Q: What does HSE06+D3(BJ) give for orthorhombic ordered Mg0.25Cd0.5Zn0.25O (space group Pmm2)?
A: The computed electronic band gap is 1.43 eV.